Fe3N8 [R-3m] (spins 120° order) was studied in WC, where its largest spin moment on one atom equals 0.924 μB and its energy relative to the parallel start equals 55.46 meV per Fe atom. cubic Mg-Mn-Co-Pt compound MgMnCoPt [F-43m, cubic] (fixed MgMnRhPt cell) was studied in HSE06 hybrid DFT, where its calculated band gap equals 0.00 eV. Within r2SCAN meta-GGA, monoclinic hafnium nitride (Hf4N3) [C2/m, monoclinic] (biaxially strained by -2% in the (001) plane) is found to have a density of states within about 0.2 eV of the Fermi level of 0.340 states/eV per atom, an energy relative to the unstrained cell of 14.46 meV/atom and a mean in-plane stress, positive in tension of -9.017 GPa. orthorhombic GeSnC [Ima2, orthorhombic] (under 9 GPa pressure) was studied in DFT (PBEsol), where its volume equals 16.1 Å³/atom. Within PET-OMat-S (machine-learned potential), LaSiBi2 [P4/mmm] is found to have a lowest optical phonon at the zone centre (negative if imaginary) of 65.73 cm⁻¹. orthorhombic Cd2SnGeSb4 [Ama2, orthorhombic] was studied in DFT (PBEsol), where its density of states within about 0.4 eV of the Fermi level equals 0.255 states/eV per atom. Within mBEEF, cubic Ta-Os compound Ta3Os [Pm-3n, cubic] (-1.5% uniaxial deformation along [110]) is found to have a calculated band gap of 0.00 eV. trigonal Ga2Al4Sb3As3 [P3m1, trigonal] was studied in DFT-LDA, where its volume equals 25.1 Å³/atom. tetragonal Hf-Fe-In compound Hf2FeIn [P4/mmm, tetragonal] was studied in r2SCAN meta-GGA, where its lattice constant a equals 3.040 Å, its lattice constant c equals 7.991 Å, its density equals 11.87 g/cm³ and its mean distance to the nearest neighbour equals 2.777 Å. rhombohedral Mg-Mn-Co compound MgMnCo2 [R-3m, rhombohedral] was studied in HSEsol (remark: doubtful), where its volume equals 14.8 Å³/atom. monoclinic barium lead scandium oxide (BaPbSc4O8) [Pm, monoclinic] was studied in SevenNet-l3i5 (machine-learned potential), where its bulk modulus equals 43 GPa. Within r2SCAN+rVV10, monoclinic Sn2CdO2I2 [C2/m, monoclinic] (fixed Pb2CdO2I2 cell) is found to have a shear modulus (Hill average) of 13.79 GPa, a Young's modulus (Hill average) of 34.57 GPa and a Poisson's ratio (Hill average) of 0.253. Within DFT (PBEsol), orthorhombic Mn-Pd-Pt-Ni compound MnPdPtNi [Pmmm, orthorhombic] (remark: doubtful) is found to have a density of states within about 0.2 eV of the Fermi level of 0.935 states/eV per atom and a spin polarisation near the Fermi level of 6.65 %. Within r2SCAN meta-GGA, tetragonal cobalt platinum oxide (CoPtO4) [I41md, tetragonal] (FM ordering) is found to have a volume of 10.0 Å³/atom. Within HSE06 hybrid DFT, cubic Cu3AsS4 [P-43m, cubic] (+1% uniaxial deformation along [001]) is found to have a density of states within about 0.2 eV of the Fermi level of 0.104 states/eV per atom. Within HSE06 hybrid DFT, monoclinic AgZnPS2O2 [C2, monoclinic] is found to have a formation energy of -1.12 eV/atom. Within PBEsol+SOC, rhombohedral BaNiSe2O8 [R-3, rhombohedral] is found to have a largest spin moment on one atom of 1.576 μB and a largest orbital moment on one atom, in size of 0.150 μB. monoclinic Co-Pd-Pt compound Co2PdPt2 [C2/m, monoclinic] was studied in PET-OMat-S (machine-learned potential) (remark: without LO-TO splitting), where its highest zone-center phonon equals 218 cm-1. orthorhombic BaAg2SiSe2Te2 [Fmm2, orthorhombic] (+2% uniaxial deformation along [001]) was studied in PBEsol+D3, where its calculated band gap equals 0.24 eV. Within HSE06 hybrid DFT, rhombohedral Rb2GeSe2O8 [R-3m, rhombohedral] is found to have a calculated smallest direct gap of 4.993 eV, a shear modulus (Hill average) of 20.06 GPa, a Young's modulus (Hill average) of 51.85 GPa, an elastic constant C11 of 72.79 GPa, an elastic constant C12 of 30.08 GPa and an elastic constant C13 of 23.50 GPa. Within DFT (PBEsol), orthorhombic cesium lanthanum cadmium telluride (CsLaCdTe3) [Cmcm, orthorhombic] (ε = +1.5% along [100], all other strain components zero) is found to have an energy relative to the unstrained cell of 1.017 meV/atom and a uniaxial stress, positive in tension of 0.631 GPa. Within LAK, monoclinic cesium silver gold selenide (CsAgAu2Se2) [C2/m, monoclinic] is found to have a hole mass (harmonic mean over directions) of 0.558 m_e. Within PBEsol+DMFT, monoclinic VReSe3Te [Pm, monoclinic] (under biaxial strain of -3% in the (001) plane, other dimensions fixed) is found to have a largest lasting moment of a d shell in the paramagnet of 0.139 μB, a largest instantaneous moment of a d shell of 1.782 μB and a mass enhancement of the quasiparticles of 1.095. Within TM, tetragonal silver copper titanium sulfide (Ag2Cu2TiS4) [I-42m, tetragonal] is found to have a formation energy of -0.51 eV/atom.